Formula & Space group & Case & Theory & Remark & Result \\
\hline
monoclinic titanium tin tantalum sulfide TiSnTaS6 & Cm & neutral interstitial sulfur (S_i), 27-atom cell & HSE06+D3(BJ) & - & density of states within about 0.4 eV of the Fermi energy 0.257 states/eV per atom \\
tetragonal MgTiZn6 intermetallic & P4/mmm & - & r2SCAN+SOC & - & density of states within about 0.4 eV of the Fermi energy 0.504 states/eV per atom \\
orthorhombic barium palladium gold germanide BaPdAuGe2 & Cmme & strontium on the barium site (SrBa), 1 in 6 & DFT-HSE06 & - & density of states within about 0.4 eV of the Fermi energy 0.399 states/eV per atom \\
6R-tantalum(IV) selenide & R3m & chlorine on the selenium site (ClSe) (site 2 of 4), 1 in 16 & r2SCAN-L & - & density of states within about 0.4 eV of the Fermi energy 0.459 states/eV per atom \\
trigonal iridium mercury oxide Ir2HgO6 & P-31m & neutral interstitial oxygen (O_i), 27-atom cell & v2-sregTM & - & density of states within about 0.4 eV of the Fermi energy 0.622 states/eV per atom; spin polarization near EF -2.71 %; net spin magnetic moment per cell 5.195 μ_B; highest spin magnetic moment among all atomic sites 0.700 μ_B \\
triclinic zirconium titanium vanadium silicide ZrTiV2Si8 & P1 & neutral nitrogen interstitial (N_i), 36-atom cell & DFT-r2SCAN & - & density of states within about 0.4 eV of the Fermi energy 0.414 states/eV per atom \\
tetragonal V7Pd intermetallic & I4/mmm & neutral vacancy on the vanadium sublattice (v_V) (next to 2 Pd and 12 V), 32-atom cell & DFT-PBEsol & - & density of states within about 0.4 eV of the Fermi energy 1.146 states/eV per atom \\
trigonal AsGaIn2P2 & P-3m1 & selenium on the arsenic site (SeAs), 1 in 4 & r2SCAN+rVV10 & - & density of states within about 0.4 eV of the Fermi energy 0.388 states/eV per atom \\
tetragonal tantalum cobalt phosphide Ta4CoP & I422 & - & DFT (LDA) & - & density of states within about 0.4 eV of the Fermi energy 0.689 states/eV per atom \\
orthorhombic TaMoIr2Co4 intermetallic & Amm2 & neutral vacancy on the iridium sublattice (VIr), 32-atom cell & DFT (LDA) & - & density of states within about 0.4 eV of the Fermi energy 0.979 states/eV per atom; spin polarization near EF -2.75 %; net spin magnetic moment per cell 1.325 μ_B; highest spin magnetic moment among all atomic sites 0.293 μ_B \\
hexagonal barium gold tin arsenide Ba2Au2SnAs & P-6m2 & neutral vacancy on the barium sublattice (VBa), 24-atom cell & DFT-PBEsol & - & density of states within about 0.4 eV of the Fermi energy 0.538 states/eV per atom \\
Ag3AsO4 & P-43n & - & DFT-HSE06 & - & density of states within about 0.4 eV of the Fermi energy 0.003 states/eV per atom \\
cubic MnPd7 intermetallic & Fm-3m & silver on the palladium site (AgPd) (next to 12 Pd), 1 in 28 & DFT-PBEsol & not the ground state & density of states within about 0.4 eV of the Fermi energy 1.201 states/eV per atom; spin polarization near EF -0.47 %; net spin magnetic moment per cell 22.94 μ_B; highest spin magnetic moment among all atomic sites 4.091 μ_B \\
ZrTiSe2Te2 & P3m1 & neutral Zr vacancy, 24-atom cell & DFT (LDA) & - & density of states within about 0.4 eV of the Fermi energy 0.441 states/eV per atom \\
cubic Ta7Ag intermetallic & Im-3m & - & SCAN & - & density of states within about 0.4 eV of the Fermi energy 0.960 states/eV per atom; ΔH_mix from the Im-3m end members Ta and Ag 106.0 meV per atom \\
Sc4GeN3 & P63/mmc & Sn substituting for Ge, 25% Sn & vdW-DF-cx & - & density of states within about 0.4 eV of the Fermi energy 0.194 states/eV per atom \\
tetragonal Co2Fe2Ga2IrNi & P-4m2 & germanium on the nickel site (GeNi), 1 in 4 & DFT-r2SCAN & - & density of states within about 0.4 eV of the Fermi energy 0.480 states/eV per atom; spin polarization near EF -38.47 %; net spin magnetic moment per cell 40.98 μ_B; highest spin magnetic moment among all atomic sites 3.142 μ_B \\
trigonal hafnium titanium tungsten carbide Hf3Ti2W3C4 & P3m1 & neutral titanium antisite on the hafnium site (TiHf) (site 3 of 3), 48-atom cell & SG4 & doubtful: the cells may differ in a second way, such as a distortion that only some of them made, so their differences needn't come from the stated change & density of states within about 0.4 eV of the Fermi energy 0.741 states/eV per atom \\
triclinic CGe10Si5 & P1 & - & DFT-HSE06 & doubtful: the average over energy may be far from the value at the Fermi level itself, and can even change the other way & density of states within about 0.4 eV of the Fermi energy 0.030 states/eV per atom \\
monoclinic manganese cobalt silicide MnCoSi2 & C2/m & - & DFT-r2SCAN & - & density of states within about 0.4 eV of the Fermi energy 0.267 states/eV per atom; Hill shear modulus 125.2 GPa; aggregate Young's modulus Y (VRH) 322.1 GPa; ν_VRH 0.286; longitudinal wave speed cL in a polycrystal 7.826 km s⁻¹; transverse elastic wave velocity in the polycrystal 4.281 km s⁻¹ \\
tetragonal Y2PdGa7 intermetallic & P-4m2 & - & DFT-HSE06 & - & density of states within about 0.4 eV of the Fermi energy 0.248 states/eV per atom \\
Rh3Ga5 & P-1 & Cd substituting for Ga (site 3 of 5), 1 in 20 & r2SCAN+SOC & - & density of states within about 0.4 eV of the Fermi energy 0.249 states/eV per atom \\
tetragonal hafnium titanium indium carbide Hf2TiInC & P4/mmm & - & r2SCAN+D3(BJ)-ATM+SOC & - & density of states within about 0.4 eV of the Fermi energy 0.635 states/eV per atom \\
cubic rubidium sodium ruthenium fluoride Rb2NaRuF6 & Fm-3m & neutral vacancy on the fluorine sublattice (VF), 30-atom cell & DFT (LDA) & - & density of states within about 0.4 eV of the Fermi energy 0.501 states/eV per atom; spin polarization near EF -72.69 %; net spin magnetic moment per cell 3.94 μ_B; highest spin magnetic moment among all atomic sites 1.780 μ_B \\